According to r2SCAN+rVV10, Si(111) with a full top-site H termination (one H per top Si atom) after adsorbing 10.4 H per nm² (1.15 nm² cell) (remark: a rebuilt layer, which a real surface needn't reach; from a provisional projection) has an average ICOHP of the intact Si–Si back bonds before surface modification, for a lifted surface Si that binds 1 added H of -5.55 eV and a ⟨ICOHP⟩ of intact backbonds to Si after modification (lifted surface Si bound to 1 added H) of -5.58 eV.
According to PBE0-D3(BJ)//ωB97X-D3(BJ), the process e⁻ + C7F8 → C6F5 + CF3⁻ (dissociative attachment, gas phase) (parent molecule: octafluorotoluene) (remark: not checked against measurements) has a thermochemical onset at 0 K of 2.92 eV.
According to PBEsol on HSE06 geometries, an O vacancy (charge 0; 1.4 Å into the amorphous SiO2 from the interface; nearest its centre are Si at 1.3 Å, Si at 1.4 Å and O at 2.4 Å) in a stack of SiO2-on-silicon system with (001) substrate orientation (remark: atoms' shifts narrowly missed their lab check; one small model of the interface) has an initial-state Si 2p XPS shift produced by the defect at a single atomic site 1.3 Å from its center of -0.08 eV, an initial-state Si 2p XPS shift produced by the defect at a single atomic site 1.4 Å from its center of -0.06 eV, a mean defect-induced chemical shift of the oxygen 1s binding energy (initial state, 2 atoms, lower-valued of 2 environments at 2.4 Å from the defect centre) of 0.11 eV, a defect-induced O 1s core-level binding energy shift (initial-state approximation, single atom at 2.4 Å from the defect centre, higher-valued of 2 groups there) of 0.19 eV, an initial-state ΔBE(O 1s) due to the defect (avg. of 2 atoms, 2.5 Å from defect center) of 0.01 eV and an initial-state Si 2p XPS shift produced by the defect at a single atomic site 3.2 Å from its center of 0.00 eV.
At the DD-PBE0 on HSE06 geometries level, an As antisite on the Ga site (As_Ga) in GaAs (gallium arsenide) (charge +1, spin 1/2, about Td symmetry, nucleus: Ga with 4 As at 2.45 to 2.46 Å, 4.7 Å from the atom with the most spin, mean of 6 alike) (remark: the isotropic part lacks core polarization) shows an A_iso(⁶⁹Ga) of 2.66 MHz and a b(⁶⁹Ga) (axial hf term, A∥ = a + 2b) of 0.09 MHz.